{"compound": "Ta₃W₂Ru", "space_group": "P4/mmm", "method": "WC", "remark": "doubtful: it includes the strain energy of another functional's geometry", "enthalpy of formation [eV per atom]": -0.2}
{"compound": "Ca₂AuAg", "space_group": "P4/mmm", "method": "DFT (r2SCAN)", "enthalpy of formation [eV per atom]": -0.6}
{"compound": "V₃Pd₄", "space_group": "P6/mmm", "method": "DFT (r2SCAN)", "enthalpy of formation [eV per atom]": -0.2}
{"compound": "BeHgGeS₄", "space_group": "I4̄", "method": "hybrid DFT (HSE06)", "enthalpy of formation [eV per atom]": -0.6}
{"compound": "Ti₄AlGe", "space_group": "I422", "method": "SCAN+rVV10", "enthalpy of formation [eV per atom]": -0.5}
{"compound": "In₂SnSb", "space_group": "R3m", "method": "hybrid DFT (HSE06)", "remark": "doubtful: it includes the strain energy of another functional's geometry", "enthalpy of formation [eV per atom]": 0.1}
{"compound": "CaGa₂O₄", "space_group": "P2₁/m", "method": "DFT (r2SCAN)", "enthalpy of formation [eV per atom]": -2.4}
{"compound": "SmBi2O4Br", "space_group": "P4/mmm", "method": "DFT (r2SCAN)", "enthalpy of formation [eV per atom]": -2.1}
{"compound": "α-NaFeO2-type SrHfN₂", "space_group": "R3̄m", "method": "DFT (r2SCAN)", "enthalpy of formation [eV per atom]": -1.7}
{"compound": "MgCu₆In", "space_group": "P6̄m2", "method": "OFR2", "enthalpy of formation [eV per atom]": 0.0}
{"compound": "YAgSe2", "space_group": "Pmm2", "method": "DFT (r2SCAN)", "enthalpy of formation [eV per atom]": -1.3}
{"compound": "PbPo", "space_group": "F4̄3m", "method": "PET-MAD-S 1.6 (machine-learned potential)", "enthalpy of formation [eV per atom]": -0.1}
{"compound": "Sc₃Ru₂Au", "space_group": "Cmmm", "method": "DFT (r2SCAN)", "enthalpy of formation [eV per atom]": -0.8}
{"compound": "Pb₄Br₄ICl₃", "space_group": "Cm", "method": "rVV10", "enthalpy of formation [eV per atom]": -1.2}
{"compound": "WTaCu₂", "space_group": "P6̄m2", "method": "DFT-PBEsol", "enthalpy of formation [eV per atom]": 0.3}
{"compound": "AuAlS₂", "space_group": "C2/c", "method": "DFT-PBEsol", "enthalpy of formation [eV per atom]": -0.7}
{"compound": "Sc2TiPtN", "space_group": "P4/mmm", "method": "BEEF-vdW", "remark": "doubtful: it includes the strain energy of another functional's geometry", "enthalpy of formation [eV per atom]": -1.2}
{"compound": "ordered Sc₀.₈₇₅Al₀.₁₂₅N", "space_group": "Cmmm", "method": "r2SCAN+rVV10", "enthalpy of formation [eV per atom]": -2.1}
{"compound": "Na₂InSbI₆", "space_group": "R3", "method": "DFT-PBEsol", "enthalpy of formation [eV per atom]": -0.9}
{"compound": "KTlGeCl₆", "space_group": "F4̄3m", "method": "DFT-PBEsol", "enthalpy of formation [eV per atom]": -1.2}
{"compound": "TaWPt₆", "space_group": "P6̄m2", "method": "hybrid DFT (HSE06)", "enthalpy of formation [eV per atom]": -0.6}
{"compound": "ordered ZnS₀.₂Se₀.₈", "space_group": "R3m", "method": "DFT (r2SCAN)", "enthalpy of formation [eV per atom]": -0.9}
{"compound": "SnPtS₄", "space_group": "P3̄m1", "method": "r2SCAN+D3(BJ)", "enthalpy of formation [eV per atom]": -0.5}
{"compound": "B₇PSb₆", "space_group": "I4̄m2", "method": "SevenNet-0 (machine-learned potential)", "enthalpy of formation [eV per atom]": 0.3}
{"compound": "TiCrSi₃C₅", "space_group": "P3m1", "method": "MS2", "remark": "doubtful: it includes the strain energy of another functional's geometry", "enthalpy of formation [eV per atom]": 0.0}
{"compound": "Y₂ScInN₄", "space_group": "Pmmm", "method": "vdW-DF3-opt2", "enthalpy of formation [eV per atom]": -1.4}
{"compound": "rosiaite-type MnSb₂O₆", "method": "hybrid DFT (HSE06)", "enthalpy of formation [eV per atom]": -1.5}
{"compound": "Ti4PdAu", "space_group": "Cmmm", "method": "DFT (r2SCAN)", "enthalpy of formation [eV per atom]": -0.4}
{"compound": "InLiSn", "space_group": "F4̄3m", "method": "DFT (r2SCAN)", "enthalpy of formation [eV per atom]": -0.1}
{"compound": "YAg₂Zn₂", "space_group": "I4/mmm", "method": "DFT (LDA)", "enthalpy of formation [eV per atom]": -0.2}
{"compound": "Hf2Ta2CN2", "space_group": "Imm2", "method": "DFT-PBEsol", "enthalpy of formation [eV per atom]": -1.2}
{"compound": "CdP₂", "space_group": "P3̄m1", "method": "RPA@r2SCAN", "enthalpy of formation [eV per atom]": 0.1}